Compound; Space group; Case; Functional; Lowest optical phonon at the zone centre (negative if imaginary) [cm⁻¹]
ordered GeS0.5Te0.5; R3m, rhombohedral; ε_biax = +1.5% in the (0001) plane; DFT (PBEsol); -53.45
Ag7Ge (silver germanide); Fm-3m, cubic; -; GFN1-xTB (tight binding); 30.94
CoCuBi intermetallic; F-43m, cubic; -; DFT (PBEsol); 137.2
Nb8Re intermetallic; I4/mmm, tetragonal; -; MACE-MPA-0 (machine-learned potential); 106.8
Ta6W5Ru intermetallic; Immm, orthorhombic; -; PET-OMat-S (machine-learned potential); 108.5
Fe3CoPd4 intermetallic; P4/mmm, tetragonal; -; SevenNet-l3i5 (machine-learned potential); 61.73
Zr3PtNiZnAl3; P-6, hexagonal; -; DFT (PBEsol); 107.6
Zr6RuSi2 (zirconium ruthenium silicide); P-62m, hexagonal; -; DFT (PBEsol); 109.3
Rh2VAl intermetallic; Fm-3m, cubic; -; PET-OMat-S (machine-learned potential); 130.5
carbon dioxide phase III; -; ε_biax = +2.25% in the (010) plane; r2SCAN+D3(BJ); 50.61
BaAg2AlS4; I-42m; -; PET-MAD-S 1.6 (machine-learned potential); 28.29
ScLuZr6 intermetallic; P-6m2, hexagonal; -; PET-OMat-S (machine-learned potential); 80.00